Simulation summary

According to r2SCAN+rVV10, the etch step H(g) → H (on the site's own Si), with the surface's Si-C parted (the first reaction of H• near the Si-O back bond of (*CH2)2(*O)SiF; CH2 in place of two of the site's O neighbours) on (101) surface of α-cristobalite SiO$_{2}$ with a single-silanol density of 4.9 nm⁻² (1.63 nm² surface cell) has a change in outward dipole moment per cell from the initial surface to the adsorbed products of -0.02 e Å.

At the r2SCAN+rVV10 level, the etch step (*Si)(*SiH)2Si• + CH3F(g) → (*Si)(*SiH)2SiF + CH3(g) (the dangling bond taking F from CH3F) on Si(110):H (1 H per top Si) (1.25 nm² surface cell) shows a change in outward dipole moment per cell from the initial surface to the transition state of 0.34 e Å, a transition-state Hirshfeld charge of the reacting silicon atom of 0.08 e, a transition-state Hirshfeld charge of the reacting carbon atom of -0.01 e, a transition-state Hirshfeld charge of the reacting fluorine atom of -0.12 e and a post-reaction outward dipole of the simulation cell minus that of the pre-reaction surface (any gas-phase product excluded) of -0.09 e Å.